Computed values

Eu₂Ag₂Al in No. 71
functional: DFT (PBEsol)
remark: without LO-TO splitting
highest zone-center phonon: 257 cm-1

VGaF₆ in No. 148, (0001) in-plane biaxial strain of +2.25%
functional: PBEsol+U+SOC
largest spin moment on one atom: 1.884 μB
largest orbital moment on one atom, in size: 0.047 μB

Zn₂C in No. 164
functional: r2SCAN meta-GGA
calculated band gap: 0.00 eV

Na₄SeS in No. 59, SL with (m, n) = (2, 2)
functional: DFT (PBEsol)
elastic Debye temperature: 307.4 K

Cs₂PbH₄ in No. 139
functional: vdW-DF2
remark: doubtful
electron effective mass: 0.18 m_e

Ca2ZnAsSb in Cmc21
functional: r2SCAN meta-GGA
remark: doubtful
mean electronic relative permittivity: 10.29
long-wavelength refractive index (mean over directions): 3.208

Ag₂SiTe₃ in No. 8
functional: N12
volume: 29.8 Å³/atom

Ta4Cr3 in P6/mmm
functional: HSE06 hybrid DFT
remark: without LO-TO splitting
highest zone-center phonon: 308 cm-1

Cu₂FeI₄ in No. 121
functional: DFT-LDA
calculated band gap: 0.00 eV

BaCa₃S₄ in No. 65, +3% shear deformation between [001] and [100]
functional: DFT-LDA
calculated smallest direct gap: 2.032 eV

TiNb₅Fe₄Pd₂ in No. 139
functional: DFT (PBEsol)
density of states within about 0.4 eV of the Fermi level: 0.845 states/eV per atom
shear modulus (Hill average): 83.80 GPa
Young's modulus (Hill average): 223.0 GPa
highest zone-centre vibration of the computed cell: 334.3 cm⁻¹
energy of mixing from Ti3Fe2Pd and Nb3Fe2Pd in the P4/mmm structure: -29.72 meV/atom
Poisson's ratio (Hill average): 0.331

AgCu in No. 221
functional: DFT-LDA
volume: 13.5 Å³/atom

half-Heusler ZrRhBi, (001) in-plane biaxial strain of +1%
functional: optB88-vdW
energy relative to the unstrained cell: 2.706 meV/atom
mean in-plane stress, positive in tension: 1.957 GPa

CsAcTeSe in No. 160
functional: RS-DDH
calculated smallest direct gap: 3.521 eV

BaAuZnIn in No. 160
functional: MS-B86bl
density of states within about 0.2 eV of the Fermi level: 0.745 states/eV per atom
mean Fermi velocity: 3.859 10⁵ m/s

MnNi₂ in No. 12
functional: DFT (PBEsol)
remark: not the ground state
lowest optical phonon at the zone centre (negative if imaginary): 162.7 cm⁻¹

HgCd3Te4 in I-42m
functional: r2SCAN meta-GGA
bulk modulus: 40 GPa

CaAlGaPo₄ in No. 23
functional: r2SCAN meta-GGA
lowest optical phonon at the zone centre (negative if imaginary): 35.77 cm⁻¹

Rb₂Ag₂SeTe in No. 187, (101̄0) in-plane biaxial strain of -3%
functional: HSE06 hybrid DFT
volume: 31.4 Å³/atom

BeLi₂Br₄ in No. 121
functional: DFT (PBEsol)
electron effective mass: 0.37 m_e

2H delafossite AuAlO₂
functional: PET-OMAD-S (machine-learned potential)
bulk modulus: 186 GPa

Hf₂TiSeS₅ in No. 8
functional: r2SCAN+D3(BJ)
formation energy: -1.72 eV/atom

Cu₂AlGaS₄ in No. 82
functional: PET-OMat-S (machine-learned potential)
volume: 18.9 Å³/atom

Rb₂NaGaI₄ in No. 10, at 1 GPa
functional: DFT (PBEsol)
volume: 38.0 Å³/atom

K₄SeTe in No. 166
functional: mBEEF
volume: 42.1 Å³/atom

P₂Se in No. 11, (001) in-plane biaxial strain of +1.5%
functional: r2SCAN+D3(BJ)
energy relative to the unstrained cell: 3.866 meV/atom
mean in-plane stress, positive in tension: 1.885 GPa

scheelite-type CaMoO₄ in No. 88
functional: r2SCAN meta-GGA
lowest optical phonon at the zone centre (negative if imaginary): 113.4 cm⁻¹

WRuCoNi in Pmmm, +1% biaxial strain in the (001) plane
functional: PET-OMat-S (machine-learned potential)
remark: without LO-TO splitting
highest zone-center phonon: 244 cm-1

Al₂CO in No. 166, (112̄0) in-plane biaxial strain of +2%
functional: DFT-LDA
calculated smallest direct gap: 0.409 eV

NbCo₂Cu in No. 123
functional: HSE06 hybrid DFT
remark: doubtful: a missing or small moment may come from starting with too little spin, or none
bulk modulus: 229 GPa

ZnAl₂HfO₆ in No. 146
functional: MACE-MPA-0 (machine-learned potential)
volume: 10.0 Å³/atom

CdI2-type VTe₂, (0001) in-plane biaxial strain of -1.5%
functional: PBEsol+DMFT
calculated band gap: 0.00 eV